DFT results

calcium magnesium tin oxide (CaMgSn2O6) (R3), temperature: 300
functional: r²SCAN
c-axis lattice thermal conductivity at room temperature from the Boltzmann transport equation with r2SCAN: 7.40 W/(m K)

iron aluminum oxide (FeAl3O6) (R3), temperature: 300, grain: 20, mass of: Fe, mass: 27.0
functional: Boltzmann equation in r2SCAN+U, with Fe's mass set to 27
remark: without scattering by spins
b-axis κ_L at room temperature (r2SCAN+U, phonon BTE, one element's mass altered): 23.95 W/(m K)
lattice thermal conductivity along the c axis at room temperature (BTE, r2SCAN+U, one element's mass altered): 23.77 W/(m K)
κ_l,avg (grain size 20 nm, T = 300 K, BTE/r2SCAN+U, mass of one species changed): 8.85 W/(m K)